Computed values

Formula & System & Functional & Minimum C–Cu separation [Å] & Q_Bader of solute C [e] & V_Vor of solute C [Å3] \\
\hline
C interstitial at the asymmetric Σ75 (3 -4 0)/(2 -11 10) grain boundary in fcc Cu (misorientation 52.2°) & site ranked 10 of 70 from the most stable by a learned potential, 1.04 solute atoms per nm² & DFT (r2SCAN) & 2.01 & -0.99 & 8.2 \\